Computed values

We ran HSE06-D3(BJ)//r2SCAN+rVV10 on the reaction C4H10O3P* + H* → BuPO3H2 at a full inhibitor layer of butylphosphonic acid (bound by BuPO3H2 + OH* → PC4H10O3* + H2O; 0.7 per nm²) on methylated amorphous SiO2 as a model for SiOCH, with 2.8 Si–CH3 nm⁻² and 1.4 OH nm⁻² (1.45 nm² cell) (remark: r2SCAN+rVV10 missed its lab check on layers' densities and losses; a lower path may exist; one patch of a glass that a learned potential made; the products lie above the transition state; the saddle may be that of another motion; the slab may have a lower form) and found that its activation barrier is 1.35 eV.
We ran rev-vdW-DF2//r2SCAN+rVV10 on the etch step (*Ge)(*Si)(*SiF)SiF + HF(g) → (*Ge)(*Si)SiF2 + *SiHF (HF breaking the Si-Si dimer bond; Ge in place of one of the site's Si neighbours) on Si(100)-(2×1) surface with every surface dimer terminated by one F per atom (1.18 nm² cell) (remark: r2SCAN+rVV10 missed its lab check on barriers) and found that its activation barrier (from the adsorbed state) is 1.46 eV, its transition-state energy (relative to the separated reactants) is 1.13 eV and its reverse barrier is 2.60 eV.